Calculated properties

AlAs (aluminium arsenide), Al-on-As antisite defect (AlAs), M_tot = 1 μ_B at q = -1, M_tot = 0 μ_B at q = -2; HSE06; double acceptor level (-/2-) above E_v 1.59 eV; double acceptor level (-/2-) below E_c 0.49 eV
α-cristobalite SiO2(101) surface with 4.9 single silanol groups per nm², Cl atom (bonded to Al; accepting 2 H bonds from O) of intact adsorbed AlEt2Cl, coverage = 0.61/nm2; HSE06 ΔSCF on r²SCAN+rVV10 geometries (remark: not checked against measurements); core-level Cl 2p3/2 binding-energy shift (relative to Cl bonded to Al in gaseous AlEt2Cl) -0.66 eV